Calculations on the etch step (*Ge)2(*GeH)Ge(SH) + HF(g) + HF(g) → (*Ge)(*GeH)GeF(SH) + *GeH + HF(g) (HF breaking the Ge-Ge back bond, with a second HF as the proton's relay) on Ge(100)-(2×1), with one SH and one H on each dimer, and every SH on the same side of the row (at a site where one Ge atom starts bonded to S at 2.26, Ge at 2.45, Ge at 2.46, Ge at 2.50 Å, 1.28 nm² cell) with ωB97M-V//r2SCAN+rVV10 (remark: not checked against measurements) yield a co-adsorption energy of both molecules before reaction (negative if bound) of -0.93 eV, a reaction energy (from the separated reactants to the separated products) of 0.53 eV, a reaction energy (from the separated reactants to the separated products, at the best site found) of 0.20 eV and a reaction energy (from the separated reactants to the adsorbed products, before desorption) of 0.05 eV.